Calculated properties

Within revM06, InScN2 (space group P3m1) (remark: doubtful: it includes the strain energy of another functional's geometry) is found to have an E − E(P-3m1 order, 50% unlike pairs) of 10.75 meV/atom.